Formula	Case	Functional	Remark	ASR (area-specific resistance) [fΩ m²]	Electron reflection coefficient R (mean) [%]	Landauer conductance per unit area [×10¹⁵ S/m²]
Mo-terminated A15 Mo3Si(001) / 7 F atoms per nm² / Mo2Si-terminated A15 Mo3Si(001) junction	listed from the bottom up, close-packed rows parallel	PBEsol + Landauer transport	the same calculation in r2SCAN missed its lab check on sharp joins of pure metals; an idealized interface; may not be converged; a lower structure may exist	2.01	61.5	0.3061
the Σ97 (978)[11-2] symmetric tilt grain boundary in bcc Ta	-	LAK + Landauer transport	the same calculation in r2SCAN missed its lab check; may depend on the cell's size	0.970	61.3	0.6319